Computed values

crystal; space group; case; theory; remark; result
hexagonal Os (osmium); P6_3/mmc; vacancy-trapped hydrogen, H adjacent to 3 Os; r²SCAN; -; "shortest H-Os distance 1.87 Å; distance of H from the nearest ideal Os site (a vacated one) 1.19 Å"
the reaction Rh(C2H4)2Cp(g) + 5/4 CH3CH2OH(g) → Rh(s) + 5/4 CH2CO(g) + 9/2 C2H4(g); -; -; ωB97M-V with measured sublimation enthalpies; this method missed its lab check; reaction enthalpy at 298 K 2.12 eV